We ran DFT-HSE06 on nitrogen on the oxygen site in Ba3(VO)2(PO4)4 in P-1, #2 (atomic position 2i: 0.05, 0.48, 0.13) and found that its transition level above valence band (+3/+2) is 0.29 eV, its transition level below conduction band (+3/+2) is 2.93 eV, its transition level above valence band (+2/+1) is 1.35 eV, its transition level below conduction band (+2/+1) is 1.87 eV, its transition level above valence band (+1/-1) is 2.11 eV and its transition level below conduction band (+1/-1) is 1.11 eV.

We ran DFT-r2SCAN on the (011) face of Y-Sc-In compound YSc5In6 in Immm, #71 (top layer In, then Y) and found that its work function is 3.4 eV.